Calculated properties

When Na2RaSiS4 in I-42m is calculated with r2SCAN, the static dielectric constant κ is 8.8.

We ran r2SCAN on ordered Sc₀.₂₅Al₀.₇₅N in No. 38 (at 20 GPa) and found that its softest optical mode frequency at q = 0 (negative if unstable) is 161.5 cm-1, its average κL at 300 K is 91.63 W/mK and its average κL at 300 K (isotopically pure) is 91.71 W/mK.

When Cd₅S₂Se₂Te in No. 44 is calculated with r2SCAN, the atomic volume is 28.6 Å3/atom.

When NaFeI4 in I-4 is calculated with LDA, the magnetic moment is 0.00 μ_B/atom.

We ran PBEsol on antimony telluride in No. 109 and found that its ΔEf is 0.11 eV atom⁻¹. Experiment gives Sb2Te3 (rhombohedral, R-3m) a formation enthalpy of -56.5 kJ/mol (298 K).

When ZrTaNb₄N₆ in No. 187 is calculated with PBEsol, the elastic stiffness coefficient c33 is 656.0 GPa, the elastic stiffness coefficient c44 is 190.5 GPa, the Poisson's ratio (Hill) is 0.247, the longitudinal sound speed in the polycrystalline material is 7.948 km s⁻¹, the transverse elastic wave velocity in the polycrystal is 4.608 km s⁻¹ and the θD from the mean sound velocity is 692.5 K.

When Nb₂Pt in No. 140 (at 3 GPa) is calculated with PBEsol, the density of states within about 0.2 eV of the Fermi energy is 0.948 states/eV per atom.

When Cs₂SICl₃Br₂ in No. 42 is calculated with PBEsol, the direction-averaged optical dielectric constant is 4.548 and the orientationally averaged refractive index in the long-wavelength limit is 2.132.